Calculated properties

## InAlN2 (space group Pna21)
a fit to the RPA's screening (on r2SCAN's bands) results
screening parameter: 1.36 Å⁻¹

## InO2Rb (space group No. 166)
a fit to the RPA's screening (on r2SCAN's bands) results
screening parameter: 1.40 Å⁻¹

## Cd2MgS3 (space group No. 36)
a fit to the RPA's screening (on r2SCAN's bands) results
screening parameter: 1.22 Å⁻¹

## Lu2(CN2)3 (space group R-3c)
a fit to the RPA's screening (on r2SCAN's bands) results
screening parameter: 1.28 Å⁻¹

## wurtzite cadmium(II) sulfide (space group No. 186)
a fit to the RPA's screening (on r2SCAN's bands) results
screening parameter: 1.22 Å⁻¹

## Ca2HfO4 (space group No. 55)
a fit to the RPA's screening (on r2SCAN's bands) results
screening parameter: 1.44 Å⁻¹

## sulvanite-type copper tantalum telluride
a fit to the RPA's screening (on r2SCAN's bands) results
screening parameter: 1.24 Å⁻¹

## C3N6Sm2 (space group No. 12)
a fit to the RPA's screening (on r2SCAN's bands) results
screening parameter: 1.34 Å⁻¹

## hexagonal cadmium(II) selenide
a fit to the RPA's screening (on r2SCAN's bands) results
screening parameter: 1.17 Å⁻¹

## n = 2 Ruddlesden–Popper O7Sr3Ti2
a fit to the RPA's screening (on r2SCAN's bands) results
screening parameter: 1.41 Å⁻¹

## IO7VZn2 (space group No. 7)
a fit to the RPA's screening (on r2SCAN's bands) results
screening parameter: 1.36 Å⁻¹

## O6Sn3W (space group No. 15)
a fit to the RPA's screening (on r2SCAN's bands) results
screening parameter: 1.25 Å⁻¹

## GeO8Ti3 (space group No. 21)
a fit to the RPA's screening (on r2SCAN's bands) results
screening parameter: 1.40 Å⁻¹

## AgGa5S8 (space group No. 111)
a fit to the RPA's screening (on r2SCAN's bands) results
screening parameter: 1.25 Å⁻¹

## Li2Si2O5 (space group Ccc2)
a fit to the RPA's screening (on r2SCAN's bands) results
screening parameter: 1.38 Å⁻¹

## zinc gallium oxide spinel
a fit to the RPA's screening (on r2SCAN's bands) results
screening parameter: 1.49 Å⁻¹